First-principles data

bare rutile SnO2(110), ordered monolayer of the carboxylic acid C19H38O2 (R-COOH → RCOO* + H*, R = octadecyl, H* on a surface anion), 4.66 molecules per square nanometre, with 2 in the computational cell; rev-vdW-DF2 (remark: sensitive to the slab's thickness; not every molecule is bonded to the surface; protons moved, so the layer isn't quite the equation's product); no. of gauche bonds in tails: 0 per cell; average number of bonds to the surface: 1 per molecule; mean molecule–substrate oxygen–tin bond distance: 2.17 Å
bare rutile TiO2(110), ordered monolayer of the thiol C11H22S (R-SH → RS* + H*, R = undec-10-enyl, H* on a surface anion), 3.49 molecules per square nanometre, with 2 in the computational cell; rev-vdW-DF2 (remark: sensitive to the slab's thickness; protons moved, so the layer isn't quite the equation's product); no. of gauche bonds in tails: 0 per cell; average number of bonds to the surface: 1 per molecule; mean molecule–substrate sulfur–titanium bond distance: 2.58 Å
clean Al(111), ordered monolayer of the phosphonic acid C8H19O3P (R-PO(OH)2 → RPO3* + H2, R = octyl), 3.63 molecules per square nanometre, with 1 in the computational cell; rev-vdW-DF2; no. of gauche bonds in tails: 0 per cell; average number of bonds to the surface: 3 per molecule; mean molecule–substrate oxygen–aluminum bond distance: 1.86 Å
clean RuO2(110), ordered monolayer of the phosphonic acid C8H19O3P (R-PO(OH)2 → RPO3H* + H*, R = octyl, H* on a surface anion), 3.4 molecules per square nanometre, with 2 in the computational cell; rev-vdW-DF2 (remark: r2SCAN+rVV10's magnetism here may be an artefact; without spin, though the layer may be magnetic); no. of gauche bonds in tails: 0 per cell; average number of bonds to the surface: 1.5 per molecule; mean molecule–substrate oxygen–ruthenium bond distance: 2.07 Å
bare β-Ga2O3(010), ordered monolayer of the sulfonic acid C10H5F17O3S (R-SO3H → RSO3* + H*, R = 1H,1H,2H,2H-perfluorodecyl, H* on a surface anion), 1.46 molecules per nm², 1 per cell; rev-vdW-DF2; no. of gauche bonds in tails: 0 per cell; average number of bonds to the surface: 2 per molecule; mean molecule–substrate oxygen–gallium bond distance: 1.94 Å
clean MgO(100), ordered monolayer of the alcohol C18H38O (R-OH → RO* + H*, R = octadecyl, H* on a surface anion), 3.79 molecules per square nanometre, with 1 in the computational cell; rev-vdW-DF2 (remark: protons moved, so the layer isn't quite the equation's product); no. of gauche bonds in tails: 0 per cell; average number of bonds to the surface: 1 per molecule; molecule–substrate bond length d(O–Mg): 2.19 Å
bare (001)-oriented monoclinic WO3 surface, ordered monolayer of the carboxylic acid C12H22O2 (R-COOH → RCOO* + H*, R = undec-10-enyl, H* on a surface anion), 3.69 molecules per square nanometre, with 2 in the computational cell; rev-vdW-DF2 (remark: protons moved, so the layer isn't quite the equation's product); no. of gauche bonds in tails: 0 per cell; average number of bonds to the surface: 1 per molecule; mean molecule–substrate oxygen–tungsten bond distance: 2.26 Å
clean GaN(10-10), ordered monolayer of the phosphonic acid C12H27O3P (R-PO(OH)2 → RPO3H* + H*, R = dodecyl, H* on a surface anion), 3.04 molecules per square nanometre, with 1 in the computational cell; rev-vdW-DF2 (remark: protons moved, so the layer isn't quite the equation's product); no. of gauche bonds in tails: 0 per cell; average number of bonds to the surface: 2 per molecule; mean molecule–substrate oxygen–gallium bond distance: 1.85 Å